Calculated properties

[r2SCAN+rVV10 shifted to the HSE06 gap] monoclinic C₁₂H₁₅ClO₃S in C2: n(0) = 1.71, optical permittivity ε_opt = 2.92, RI at 589 nm = 1.74, static electronic birefringence = 0.212, birefringence at 589 nm = 0.240, Abbe number Vd = 31
[r2SCAN shifted to the HSE06 gap] rhombohedral TlCa₂TaO₆ in R3: n(0) = 2.07, optical permittivity ε_opt = 4.30, RI at 589 nm = 2.14, static electronic birefringence = 0.058, birefringence at 589 nm = 0.063, Abbe number Vd = 23